Calculated properties

compound	symmetry	case	functional	Bader charge on C [e]	QTAIM atomic basin volume of C [Å³]
TaN (tantalum mononitride)	P$\bar{6}$m2	C$_\text{i}$ diffusion, at rest C takes a site of N and pushes that atom out, at the highest saddle for diffusion in three dimensions, C next to 3 Ta and 3 N	r2SCAN meta-GGA	-1.13	8.0